Calculated properties

Crystal & Symmetry & Functional & Result \\
\hline
Sn2TeI2 & R-3m & r2SCAN, averaged at 300 K & direction-averaged hole mass 0.30 m₀ \\
rhombohedral MgIn₂Se₄ (magnesium indium selenide) & R3̄m & a calculation of effective masses (r2SCAN on HSE06's structure, without spin-orbit coupling) & direction-averaged hole mass 2.52 m₀; electron density-of-states effective mass 0.17 m₀; effective electron mass m_n* in the direction of lowest mass 0.16 m₀; effective electron mass m_n* in the direction of largest mass 0.24 m₀; vertical energy gap from the conduction band edge to the next band up 0.84 eV; density of states effective mass of holes m_dh 8.37 m₀ \\
rhombohedral Mg₄BaSiSb₂ & R3̄m & r2SCAN, averaged at 300 K & direction-averaged hole mass 0.44 m₀ \\
rhombohedral Zn₂YSbO₆ & R3 & a calculation of effective masses (r2SCAN on HSE06's structure, without spin-orbit coupling) & direction-averaged hole mass 6.17 m₀; electron density-of-states effective mass 0.33 m₀; effective electron mass m_n* in the direction of lowest mass 0.33 m₀; effective electron mass m_n* in the direction of largest mass 0.35 m₀; vertical energy gap from the conduction band edge to the next band up 3.54 eV; density of states effective mass of holes m_dh 11.80 m₀ \\
InSiHS & P-3m1 & r2SCAN+rVV10, averaged at 300 K & direction-averaged hole mass 0.50 m₀ \\
monoclinic ordered W₀.₅Mo₀.₅O₃ & Pm & r2SCAN+D4, averaged at 300 K & direction-averaged hole mass 1.81 m₀ \\
cubic Sc₂Sr₃O₅I₂ & I2₁3 & r2SCAN+rVV10, averaged at 300 K & direction-averaged hole mass 2.15 m₀ \\
half-Heusler lithium zinc phosphide & - & r2SCAN, averaged at 300 K & direction-averaged hole mass 0.37 m₀ \\
hexagonal Na₂O₂ (sodium peroxide) & P6̄2m & r2SCAN, averaged at 300 K & direction-averaged hole mass 3.54 m₀ \\
rhombohedral In₂Hg₃Se₆ & R3 & r2SCAN+rVV10, averaged at 300 K & direction-averaged hole mass 1.19 m₀ \\
tetragonal Ga₂Cr₄HfMg & P4/mmm & r2SCAN+rVV10, averaged at 300 K & direction-averaged hole mass 0.96 m₀ \\
Cd4BeS5 & I-4 & a calculation of effective masses (r2SCAN on HSE06's structure, without spin-orbit coupling) & direction-averaged hole mass 1.01 m₀; electron density-of-states effective mass 0.20 m₀; effective electron mass m_n* in the direction of lowest mass 0.20 m₀; effective electron mass m_n* in the direction of largest mass 0.21 m₀; vertical energy gap from the conduction band edge to the next band up 2.96 eV; density of states effective mass of holes m_dh 2.47 m₀ \\
tetragonal CdP₂ (cadmium diphosphide) & I4₁22 & r2SCAN+rVV10, averaged at 300 K & direction-averaged hole mass 0.56 m₀ \\
SmCrS3 & Pnma & r2SCAN, averaged at 300 K & direction-averaged hole mass 0.57 m₀ \\
orthorhombic NbNBr₂ & Imm2 & r2SCAN+rVV10, averaged at 300 K & direction-averaged hole mass 0.50 m₀ \\
orthorhombic Ga₃SbSe₂Br₂ & Imm2 & a calculation of effective masses (r2SCAN on HSE06+D3's structure, without spin-orbit coupling) & direction-averaged hole mass 0.32 m₀; electron density-of-states effective mass 0.33 m₀; effective electron mass m_n* in the direction of lowest mass 0.18 m₀; effective electron mass m_n* in the direction of largest mass 0.62 m₀; vertical energy gap from the conduction band edge to the next band up 0.93 eV; density of states effective mass of holes m_dh 1.19 m₀ \\